Simulation summary

adsorbate-free Ru(0001), C atom (bonded to H, 2 C and Hf; C-C 1.40 to 1.43 Å, C-Hf 2.50 Å; one of 3 alike) of intact adsorbed Hf(MeCp)2Me(OMe), adsorption density 0.63 nm⁻² by r²SCAN on r²SCAN+rVV10 geometries (remark: partly dissociated, with a bond stretched by over 18%; at best metastable, as a reacted form is lower) => Bader charge of C (ground state) -0.14 e, Bader charge of C (with the core hole, counting its charge) -1.29 e, adsorbate's gain of Bader electrons with the core hole (which overstates the charge transfer) 0.73, range of the initial-state C 1s shifts over the like atoms (highest less lowest) 0.12 eV
hydroxylated monoclinic HfO2(001) surface (7.6 bridging OH/nm²), C atom (bonded to 2 O and C) of intact adsorbed acetic acid, adsorption density 0.95 nm⁻² by r²SCAN on r²SCAN+rVV10 geometries (remark: at best metastable, as a reacted form is lower; less sure, as electrons probably drifted into a level that the hole pulls down) => Bader charge of C (with the core hole, counting its charge) 0.48 e, adsorbate's gain of Bader electrons with the core hole (which overstates the charge transfer) 0.29
GaN(0001) with NH3 adsorbed on a quarter of the first-layer Ga atoms and NH2 on all the others, C atom (in C5HF6O2, which has no bond to the surface; bonded to H and 2 C) of reacted hexafluoroacetylacetone (enol) (split into C5HF6O2 (with no bond to the surface) and H (on N)), adsorption density 0.95 nm⁻² by r²SCAN on r²SCAN+rVV10 geometries (remark: the slab has an unscreened polarization field; other products may be lower) => Bader charge of C (ground state) 0.06 e, Bader charge of C (with the core hole, counting its charge) -1.22 e, adsorbate's gain of Bader electrons with the core hole (which overstates the charge transfer) 0.09
α-cristobalite SiO2(101) surface with 4.9 single silanol groups per nm², C atom (in CHMnO2; bonded to H and 2 O) of the adsorbed product of the step O-Mn(EtCp)* + HCOOH → O-Mn(O2CH)* + EtCpH (earlier: Mn(EtCp)2 binds at O-H and loses EtCp as EtCpH), adsorption density 0.61 nm⁻² by r²SCAN on r²SCAN+rVV10 geometries (remark: the product may have lower forms; less sure, as electrons probably drifted into a level that the hole pulls down) => Bader charge of C (with the core hole, counting its charge) 0.51 e, adsorbate's gain of Bader electrons with the core hole (which overstates the charge transfer) 0.22
4H-SiC, complex of C on the Si site and vanadium on the Si site, 4H, Q = +1, Si–C bonds of 1.88–1.89 Å (4 bonds) at one Si site and 1.89–1.90 Å (4 bonds) at the other by r2SCAN => Bader charge of C (one atom 3.3 Å from the defect's centre) -2.33 e, Bader charge of Si (mean over 4 atoms 4.0 Å from the defect's centre) 2.71 e, Bader charge of Si (one atom 4.5 Å from the defect's centre) 2.71 e
adsorbate-free Rh(111), C atom (bonded to 3 H and C; one of 2 alike) of intact adsorbed HNEt2, adsorption density 1.01 nm⁻² by r²SCAN on r²SCAN+rVV10 geometries => Bader charge of C (ground state) -0.01 e, Bader charge of C (with the core hole, counting its charge) -1.11 e, adsorbate's gain of Bader electrons with the core hole (which overstates the charge transfer) 0.37, range of the initial-state C 1s shifts over the like atoms (highest less lowest) 0.14 eV
bare rutile TiO2(110), C atom (in C6H14N; bonded to 3 H and C; one of 4 alike) of the adsorbed product of the step SiH3(NiPr2) → SiH3* + NiPr2*, coverage 0.87 per nm² by r²SCAN on r²SCAN+rVV10 geometries (remark: the product may have lower forms) => Bader charge of C (ground state) 0.02 e, Bader charge of C (with the core hole, counting its charge) -1.09 e, adsorbate's gain of Bader electrons with the core hole (which overstates the charge transfer) 0.21, range of the initial-state C 1s shifts over the like atoms (highest less lowest) 0.35 eV
hydroxylated monoclinic ZrO2(-111) surface (4.5 bridging OH/nm²), C atom (in C2H6NZr; bonded to 3 H and N; one of 2 alike) of the adsorbed product of the step O-H* + (O)2Zr(NMe2)2* → (O)3Zr(NMe2)* + HNMe2 (earlier: Zr(NMe2)4 binds at O-H and loses NMe2 as HNMe2, then the grafted group loses NMe2 as HNMe2 to another O-H), adsorption density 0.75 nm⁻² by r²SCAN on r²SCAN+rVV10 geometries (remark: the product may have lower forms) => Bader charge of C (ground state) 0.45 e, Bader charge of C (with the core hole, counting its charge) -0.73 e, adsorbate's gain of Bader electrons with the core hole (which overstates the charge transfer) 0.18, range of the initial-state C 1s shifts over the like atoms (highest less lowest) 0.19 eV